formula & space group & system & functional & remark & result \\
\hline
gas-phase ligand-exchange TS for MoBr4 + Al(CH3)3 → Mo(CH3)Br3 + Al(CH3)2Br & - & triplet pathway, step 2 of 2 & ωB97X-V & - & interatomic distance R(Mo-Br) for the bond cleaved during the reaction 2.74 Å; molybdenum-bromine bond order from Mayer analysis for the bond that the reaction breaks 0.56; interatomic distance R(Al-C) for the bond cleaved during the reaction 2.24 Å; aluminum-carbon bond order from Mayer analysis for the bond that the reaction breaks 0.37; Mo–C distance (bond formed in the reaction) 2.20 Å; MBO of the Mo–C bond that forms in the reaction 0.85 \\
zinc-blende GaP & F-43m & vacancy of P next to interstitial H, charge -1, spin 1/2, about Cs symmetry, nucleus: P with 4 Ga at 2.35 to 2.42 Å, 5.78 Å from the atom with the most spin, mean of 2 alike & PBEsol on HSE06 geometries & the isotropic part lacks core polarization; in a test radical the isotropic part was over 25% off the all-electron value & ³¹P isotropic hyperfine interaction a_iso 73.4 MHz; anisotropic part of the ³¹P hyperfine tensor, (A∥ − a_iso)/2 10.2 MHz \\
borophosphosilicate glass (Si28B6P4O75, B:P:Si = 3:2:14) & - & reaction B-O + HBr → B-Br + H-O of one molecule with one B-O bond, B–O scission at a site chosen as representative, 1.35 Å bond, target B bound to 3 O, leaving-group O shared by 1 B and 1 Si with a bridging angle of 142° & r2SCAN on r2SCAN+rVV10 geometries & not checked against measurements; the glass is a bond-switching model & energy of the pre-reaction complex relative to the gas-phase molecule and the bare glass 0.25 eV \\
prereaction complex for gas-phase formation of ZrClF3 and HCl from ZrCl2F2 and HF by protonolysis & - & spin singlet & PW6B95-D3(BJ)//ωB97X-D3(BJ) & not checked against measurements & enthalpy minus the summed enthalpies of the isolated reactants, all at 298 K -30.1 kJ/mol \\
A-La2O3 & - & interstitial H atom, charge -1, D3d symmetry, local vibrational mode: the 2nd highest of 3 & PBEsol at r2SCAN's lattice & - & harmonic frequency calculated in the 70-atom host supercell with one k-point 714 1/cm \\
(101) face of alpha-cristobalite SiO2 carrying 4.9 hydroxyls per square nanometre as single silanols & - & surface O atom (bonded to Si, and to Zn of the adsorbate; 0.2 Å below the adsorbate-free surface's top heavy atom) beside the adsorbed product of the step O-ZnMe* + O3 → O-Zn(OOOMe)* (earlier: ZnMe2 binds at O-H and loses Me as CH4), 0.61 nm⁻² coverage & PBEsol ΔSCF on r2SCAN+rVV10 geometries & its lab check passed, but had no case like this; the product may have lower forms & binding energy E_b of the oxygen 1s level with respect to the vacuum level of the surface without adsorbates (calibrated to one measured line) 536.48 eV; O 1s chemical shift referenced to the substrate's own O 1s line -1.46 eV \\
amorphous In-Ga-Zn oxide (In:Ga:Zn = 1:3:2) & - & Zn atom (neighbours O at 1.95, 1.97 and 2.01 Å; H at 1.72 Å; nearest metal Zn at 2.89 Å; 1.7 Å from the defect) at an O vacancy holding two H (charge 0; as two H on metals; the missing O was bonded to 1 Ga and 3 Zn; nearest metals Zn at 1.7 Å, Zn at 2.0 Å, Ga at 2.3 Å, Zn at 2.9 Å and Ga at 3.2 Å) & LAK on r2SCAN geometries & such values missed their lab check; a learned potential made the glass & zinc-67 quadrupolar coupling C_Q -12.5 MHz; electric-field-gradient (EFG) asymmetry η 0.11 \\
Sb2Te3 & - & Sb primary knock-on atom (PKA), tetradymite structure, recoiling atom with 6 Te bonds, 140-atom supercell, 0 K, at the r2SCAN+rVV10 lattice, PKA moving along [-1 0.39 0.61 0.14], 19° from the nearest bond, trajectory line 1.0 Å from the Te atom 2.8 Å ahead & r2SCAN molecular dynamics & - & maximum excursion d_max of the primary knock-on atom (PKA) following a recoil of 6.91 eV 1.37 Å; maximum excursion d_max of the primary knock-on atom (PKA) following a recoil of 8.29 eV 1.60 Å; maximum excursion d_max of the primary knock-on atom (PKA) following a recoil of 9.95 eV 1.92 Å; maximum excursion d_max of the primary knock-on atom (PKA) following a recoil of 11.9 eV 2.30 Å; maximum excursion d_max of the primary knock-on atom (PKA) following a recoil of 14.3 eV 3.22 Å; maximum excursion d_max of the primary knock-on atom (PKA) following a recoil of 17.2 eV 3.80 Å \\
F on O's site in amorphous Ga2O3 & - & mean over sites & HSE06 (relaxed in HSE06) & a learned potential made the glass; not checked against measurements & (+/−) defect level below the bottom of the conduction band 0.03 eV \\
clean β-Si3N4(0001) surface & - & F atom (bonded to C, and to Si of the surface) of intact adsorbed CHF3, 0.67 nm⁻² coverage & r2SCAN on r2SCAN+rVV10 geometries & the surface is metastable, as it has a lower form; at best metastable, as a reacted form is lower; less sure, as electrons probably drifted into a level that the hole pulls down & atoms-in-molecules (AIM) charge on F with the core vacancy present and its charge counted -0.03 e; core-hole-induced increase in the adsorbate's Bader electron count (overestimates CT) 0.19 \\
gaseous Pt(OH)(hfac) & - & name: (hexafluoroacetylacetonato)(hydroxo)platinum & ωB97M-V//ωB97X-D3(BJ) & not checked against measurements; spin-contaminated & anion vertical detachment energy 3.23 eV \\
single Ni impurity atom in glassy SiOₓ with x = 1.75 & - & for q = -1, averaged over cells with only the lowest-energy site of each counted & r2SCAN & this method missed its lab check; the glass is a bond-switching model & minimum interatomic distance to Ni 1.90 Å \\
amorphous InGa3Zn2O8 capped with amorphous Al2O3 & - & Al atom (bonded to 4 O at 1.79 to 2.11 Å and 1 N at 1.84 Å; bonded to the added N; 3.6 Å into the amorphous Al2O3 from the interface) at an O vacancy with added N (charge -1; 5.4 Å into the amorphous Al2O3 from the interface) in a stack & HSE06 ΔSCF & atoms' shifts narrowly missed their lab check; one small model of the interface; includes a wider rearrangement of the stack; the frozen core made Al's shifts 12% off in test molecules & Al 2p binding energy shift relative to the average inside the defect-free amorphous Al2O3 -0.21 eV \\
Al3Os2 & I4/mmm & freestanding 1.32 nm thick membrane with (110) surface orientation, made, 6-layer slab at 300 K, current in the [1-10] direction & PBEsol on rescaled r2SCAN geometries & not checked against measurements & Sharvin conductance per unit width with E_F shifted by -0.2 eV 11.6 G₀/nm; Sharvin conductance per unit width with E_F shifted by -0.1 eV 11.2 G₀/nm; Sharvin conductance per unit width with E_F shifted by +0.1 eV 7.75 G₀/nm; Sharvin conductance per unit width with E_F shifted by +0.2 eV 6.61 G₀/nm \\
Al/Cl co-substituted tetragonal ZrO2 of space group P42/nmc, with Al on 6.25% of cation sites and Cl on 3.12% of anion sites & - & fully relaxed Zr30Al2O62Cl2 supercell, one special quasi-random structure & LDA & not checked against measurements & pseudocubic short-axis length 5.048 Å; intermediate axis length of the pseudocubic unit cell 5.056 Å; longest edge of the pseudocubic cell 5.151 Å \\
ligand redistribution HfH3(CH3O)(g) + SiH4(g) → HfH4(g) + SiH3OCH3(g) & - & - & ωB97M-V//ωB97X-D3(BJ) & not checked against measurements & enthalpy change of the reaction at 298 K 138.6 kJ/mol; Gibbs free energy change for the reaction at 100 °C and 1 bar 137.2 kJ/mol; Gibbs free energy change for the reaction at 200 °C and 1 bar 136.5 kJ/mol; Gibbs free energy change for the reaction at 300 °C and 1 bar 135.7 kJ/mol; Gibbs free energy change for the reaction at 400 °C and 1 bar 134.9 kJ/mol \\
RuSi & Pm-3m & Ni dissolved, chemical-potential range limited by precipitation of the pure elements or by vacancies forming spontaneously, without other compounds as competing phases & r2SCAN & this method missed its lab check; this route is in doubt & activation energy for Ru-vacancy-mediated diffusion at equilibrium under Ru-rich conditions, referenced to the most stable site 4.43 eV; Si-rich equilibrium activation enthalpy of diffusion via V_Ru, with its most stable site as the zero of energy 4.09 eV \\
In-Ga-Zn oxide (amorphous, 3:2:1 metal atomic ratio) & - & O atom (neighbours Ga at 1.86 Å (which has 4 O), In at 2.14 Å (5 O), In at 2.17 Å (5 O); 2.06 Å from the defect) at an O vacancy (charge +2; the missing O was bonded to 3 In; nearest metals In at 2.0 Å, In at 2.3 Å, In at 2.4 Å, Ga at 3.1 Å and Ga at 3.4 Å) & LAK with a full core hole on r2SCAN geometries & such values missed their lab check; a learned potential made the glass & change in oxygen K-edge X-ray absorption onset energy from that of the same atom without the defect -0.24 eV; O K-edge XAS centroid shift vs. the same atom in the defect-free structure 0.13 eV \\
antiferrodistortive TiSrO3 & - & Pt-on-Ti substitution, total magnetic moment 0 μB for q = 0 and 1 μB for q = -1 & r2SCAN & one charge would lose its carrier to a band; depends on the cell's size; may include a distortion of the host itself; from an extrapolated curve; such values missed their lab check & Franck–Condon relaxation energy in charge state -1 after a vertical transition from charge state 0 1.09 eV; electron–phonon coupling strength (Huang–Rhys factor) in charge state -1, from the geometry of charge state 0 53 \\
monoclinic ZrO2 & - & complex formed by an Y-on-Zr substitution and a N-on-O substitution, lowest-energy configuration for each charge state & r2SCAN & the supercell may bias an open shell's anisotropy; not checked against measurements & biaxial strain coefficient of the formation energy ((001) plane, tensile strain positive) in charge state +1, Fermi energy at the valence-band maximum -161 meV/%; strain sensitivity of the charged-state formation energy at the VBM, q = +1, uniaxial tensile stress along [100], signed per unit tensile strain -77 meV/% \\
cubic Y2O3 & - & Cl-on-O substitution, charge 0, spin 1/2, about C1 symmetry, nucleus: Cl with 4 Y at 2.53 to 2.75 Å and 1 O at 2.89 Å, part of the defect, 2.64 Å from the atom with the most spin & HSE06 & - & quadrupolar coupling constant C_Q of chlorine-35 -5.41 MHz; EFG asymmetry (V_xx − V_yy)/V_zz 0.61; net unpaired spin inside the atomic Voronoi polyhedron 0.008 electrons; s-orbital spin population in the atom's PAW sphere 0.001 electrons; l = 1 component of the spin population in the atom's PAW sphere 0.002 electrons; integrated d spin density inside the atomic PAW sphere 0.001 electrons \\
the gas-phase dissociation ScCl2(OtBu) → ScCl2 + OtBu & - & - & ωB97M-V//ωB97X-D3(BJ) & not checked against measurements; unsure, as CCSD(T) disagrees & D_0 5.12 eV \\
PH3 on F-passivated α-Al2O3(0001) with 5.1 terminal and 5.1 bridging F per nm² & - & intact molecule, surface coverage 0.73 nm^-2 & rev-vdW-DF2//r2SCAN+rVV10 & not checked against measurements & adsorbate binding energy E_b (more negative = stronger binding) -0.63 eV \\
Ni & Fm-3m & freestanding 0.4 nm thick membrane with (111) surface orientation, made, 2-layer slab at 300 K, current in the [1-21] direction & RPBE on rescaled PBEsol geometries & not checked against measurements & Sharvin conductance per unit width 7.84 G₀/nm; area-normalized ballistic conductance 1.48 ×10¹⁵ S/m²; bulk-normalized ballistic conductance per area 0.855; fraction of bulk conductivity at the same constant scattering time 1.01; percentage of ballistic conductance carried by majority-spin electrons 35 % \\
the reaction Rh(CH2CHCH2)(CO)* → Rh(CO)* + CH2CHCH2* on Al/Rh-terminated RhAl(110) precovered with 4.9 AlCl per nm² & - & 1.01 nm² cell & r2SCAN+rVV10//rev-vdW-DF2 & this method puts whole depositions too far uphill; an adsorbed state may be short-lived & ΔE of reaction with adsorbates at infinite separation -0.56 eV \\
diffusion of the pair of substitutional S and a vacancy on Si sites along the coincidence interface of tetragonal MoSi2(110) with Ta-terminated WC-type TaN(0001) & - & coincidence-site match of 4:9 surface cells, θ = 0.1°, TaN strain 2.8%, 2.5% & RPBE & the same calculation in r2SCAN missed its lab check; an idealized interface & migration energy along [-111] 2.61 eV; in-plane migration barrier perpendicular to [-111] 2.77 eV; migration barrier along the easiest direction, referenced to bulk 1.56 eV; migration barrier in the easiest direction minus the bulk's, plus the segregation energy -0.39 eV \\
In-Ga-Zn oxide (amorphous, 5:1:6 metal atomic ratio) & - & O atom (neighbours Zn at 1.82 Å (which has 3 O), In at 2.09 Å (5 O), In at 2.10 Å (5 O)), quenched, defect-free, sample ID 5, 1 eV broadening applied, energy calibrant: measured ZnO peak & r2SCAN with a full core hole & such values missed their lab check; a learned potential made the glass & onset energy of the oxygen K-edge NEXAFS spectrum at the 0.25 Mb level 531.50 eV; center of mass of the O K-edge XAS spectrum between 528 and 548 eV 538.70 eV; X-ray absorption peak energy E_p (O K edge, 1st of 3 peaks) 533.5 eV; O K-edge NEXAFS peak energy (2nd peak out of 3) 537.7 eV; O K-edge XANES peak position (peak 3 of 3) 544.4 eV \\
elementary step SiHBr2* + * → SiHBr* + Br* on W(110) & - & - & harmonic transition-state theory on optB88-vdW//rev-vdW-DF2 & the same calculation in rev-vdW-DF2 missed its lab check on barriers & log10 of the forward rate constant in s⁻¹ at 200 °C 12.2; log10 of the forward rate constant in s⁻¹ at 300 °C 12.2; log10 of the forward rate constant in s⁻¹ at 400 °C 12.2; common logarithm of the rate constant of the back reaction in s⁻¹ per site, at 300 °C and unit coverages 3.1 \\
amorphous ternary oxide containing indium and zinc in a mole ratio of 1 to 5 & - & O atom (bonded to 1 In and 3 Zn; 3.93 Å from the defect) at interstitial H (charge +1; as a hydroxyl; nearest metals Zn at 2.2 Å, Zn at 2.3 Å, Zn at 2.4 Å, Zn at 2.5 Å and Zn at 2.6 Å) & LAK on r2SCAN geometries & such values missed their lab check; a learned potential made the glass & C_Q(¹⁷O) 0.40 MHz \\
amorphous ternary oxide containing gallium and zinc in a mole ratio of 2 to 1 & - & Ga atom (with a share of the trapped electrons; neighbours O at 1.88, 1.89 and 1.93 Å; nearest metal Ga at 2.56 Å; 1.65 Å from the defect) at an O vacancy (charge 0; the missing O was bonded to 2 Ga and 1 Zn; nearest metals Ga at 1.4 Å, Ga at 1.6 Å, Zn at 2.4 Å, Ga at 3.1 Å and Ga at 3.3 Å) & r2SCAN & a learned potential made the glass & Δn_s in the atomic sphere relative to the same atom without the defect 0.07 \\
amorphous ternary oxide containing indium and zinc in a mole ratio of 1 to 3 & - & Zn atom (bonded to 4 O; 3.71 Å from the defect) at an O vacancy holding one H (charge +1; as H on metal; the missing O was bonded to 4 Zn; nearest metals Zn at 1.9 Å, Zn at 2.0 Å, Zn at 2.0 Å, Zn at 3.0 Å and Zn at 3.5 Å) & r2SCAN & not checked against measurements; a learned potential made the glass; without the cell's charged background, about 0.2 eV higher per unit of positive charge; with the core hole its sign may differ & initial-state ΔBE(Zn 1s) vs. the Zn mean in the defect-free film -0.34 eV; Zn 1s binding energy shift without final-state effects, relative to the same atom in the absence of the defect -0.02 eV \\
excess oxygen atom in a-Ti35Al15N50 & - & mean across simulation boxes, uncorrected for zero-point motion & PBEsol on rescaled r2SCAN geometries & not checked against measurements; the glass itself settled at a saddle, which makes this unsure; one hop may have a higher saddle; leaves out a cell with no converged saddle; for H in metallic glasses such barriers are mostly above the measured ones; a learned potential made the glass & permeation activation energy E_P per atom relative to O2 gas in its triplet state -1.75 eV \\